* HfSi4C5 (space group P3m1): GFN1-xTB (tight binding) lowest Γ-point phonon frequency excluding acoustic modes (imaginary reported as negative) 54.56 cm-1
* Al2AsP (space group No. 160): GGA-PBEsol lowest Γ-point phonon frequency excluding acoustic modes (imaginary reported as negative) 85.15 cm-1, average high-frequency dielectric constant 8.903
* matlockite (ClFPb), uniaxially strained by -3% along [001]: GGA-PBEsol lowest Γ-point phonon frequency excluding acoustic modes (imaginary reported as negative) 46.83 cm-1, average high-frequency dielectric constant 4.822, polarization-averaged long-wavelength refractive index 2.196, double refraction (ne − no) -0.103; vs experiment: unstrained ClFPb (P4/nmm): refractive index 2.15 (single crystal, at 420 nm)
* α-LiAlO2 (space group R-3m), -1% biaxial strain in the (0001) plane: GGA-PBEsol lowest Γ-point phonon frequency excluding acoustic modes (imaginary reported as negative) 266.0 cm-1, average high-frequency dielectric constant 3.098
* Al4Te2SeS (space group P3m1), on the lattice of Ga4Te2SeS: PBE+D3(BJ) lowest Γ-point phonon frequency excluding acoustic modes (imaginary reported as negative) 27.15 cm-1
* Al4BiP2Sb (space group No. 25), uniaxially strained by -2.4% along [010]: MACE-MPA-0 (machine-learned potential) lowest Γ-point phonon frequency excluding acoustic modes (imaginary reported as negative) 53.08 cm-1
* GeHfO7Y2 (space group No. 8), uniaxially strained by -0.8% along [010]: GGA-PBEsol lowest Γ-point phonon frequency excluding acoustic modes (imaginary reported as negative) 93.54 cm-1, average high-frequency dielectric constant 3.634, polarization-averaged long-wavelength refractive index 1.906
* PtS4Se2Sn2, two-dimensional (2D) nanosheet, -1.6% equibiaxial in-plane strain: PET-MAD-S 1.6 (machine-learned potential) lowest Γ-point phonon frequency excluding acoustic modes (imaginary reported as negative) 53.18 cm-1
* H3InSr (space group No. 221): GGA-PBEsol lowest Γ-point phonon frequency excluding acoustic modes (imaginary reported as negative) -263.8 cm-1
* PbS2Zn (space group No. 140): GGA-PBE lowest Γ-point phonon frequency excluding acoustic modes (imaginary reported as negative) -48.83 cm-1
* Cd2STe (space group P3m1), +3% biaxial strain in the (0001) plane, other dimensions held: GGA-PBEsol lowest Γ-point phonon frequency excluding acoustic modes (imaginary reported as negative) 35.63 cm-1
* Te2Ti, two-dimensional (2D) nanosheet: r2SCAN meta-GGA lowest Γ-point phonon frequency excluding acoustic modes (imaginary reported as negative) 97.95 cm-1
* beta-AlNi, uniaxially strained by +1.2% along [001]: GGA-PBE lowest Γ-point phonon frequency excluding acoustic modes (imaginary reported as negative) 295.3 cm-1
* TaCo2Ni (space group Pmm2): PET-OMat-S (machine-learned potential) lowest Γ-point phonon frequency excluding acoustic modes (imaginary reported as negative) 105.4 cm-1
* GeO4Ti (space group No. 216), at a pressure of 6 GPa: BLYP lowest Γ-point phonon frequency excluding acoustic modes (imaginary reported as negative) -158.9 cm-1
* BN (space group No. 42), uniaxially strained by +1.2% along [100]: GFN1-xTB (tight binding) lowest Γ-point phonon frequency excluding acoustic modes (imaginary reported as negative) 639.6 cm-1
* AgClINa (space group No. 123): PET-MAD-S 1.6 (machine-learned potential) lowest Γ-point phonon frequency excluding acoustic modes (imaginary reported as negative) -57.10 cm-1
* NiRu (space group P4/mmm), on the lattice of NiCu: DFT-LDA lowest Γ-point phonon frequency excluding acoustic modes (imaginary reported as negative) 237.1 cm-1
* AsGaInP (space group No. 25), +1.5% (001) biaxial strain, out-of-plane dimension fixed: DFT-LDA lowest Γ-point phonon frequency excluding acoustic modes (imaginary reported as negative) 66.33 cm-1
* Al3PAs2 (space group I-4m2), -2.25% uniaxial strain along [100]: GGA-PBE lowest Γ-point phonon frequency excluding acoustic modes (imaginary reported as negative) 90.49 cm-1, average high-frequency dielectric constant 8.965, polarization-averaged long-wavelength refractive index 2.994
* GeSi (space group No. 11), +2.4% (001) biaxial strain, out-of-plane dimension fixed: CHGNet 0.3.0 (machine-learned potential) lowest Γ-point phonon frequency excluding acoustic modes (imaginary reported as negative) 47.92 cm-1
* body-centered tetragonal OZn: PET-OMat-S (machine-learned potential) lowest Γ-point phonon frequency excluding acoustic modes (imaginary reported as negative) 54.03 cm-1
* SSeZn2 (space group No. 160): GGA-PBE lowest Γ-point phonon frequency excluding acoustic modes (imaginary reported as negative) 61.83 cm-1, average high-frequency dielectric constant 6.632
* CoCu3 (space group No. 225): GGA-PBE (remark: not the ground state) lowest Γ-point phonon frequency excluding acoustic modes (imaginary reported as negative) 173.1 cm-1